Crystal; Space group; Functional; Result
Sc2Ir3Al9; No. 15; DFT-r2SCAN; "mean Bader basin volume (Sc) 11.8 Å³; mean Bader basin volume (Ir) 39.1 Å³; mean Bader basin volume (Al) 9.0 Å³"
CaIr4Bi12; Im-3; r2SCAN+rVV10; "interband ε2 (3 eV) 18; interband ε2 (5 eV) 7.3"
CsPb; No. 142; r2SCAN shifted to the HSE06 gap; "refractive index at 589 nm (across c) 3.79; refractive index at 589 nm (along c) 3.95"
La2RuGe; No. 11; DFT-r2SCAN; "states at the Fermi level per eV per atom of its element (La 5d) 0.66; states at the Fermi level per eV per atom of its element (La 4f) 0.095; states at the Fermi level per eV per atom of its element (Ru 4d) 0.50; states at the Fermi level per eV per atom of its element (Ge 4s) 0.060; states at the Fermi level per eV per atom of its element (Ge 4p) 0.48"
Na2TlRuCl8; P2/m; r2SCAN+rVV10; formation energy -1.3 eV/atom
Ti3AlO; Cmcm; DFT-r2SCAN; states at the Fermi level 0.57 per eV per atom
ordered K0.5Na0.5CaCl3; No. 146; r2SCAN+rVV10; volume 28 Å³/atom
Ti5ON4; No. 71; DFT-r2SCAN; "interband ε2 (3 eV) 2.4; interband ε2 (5 eV) 4.4"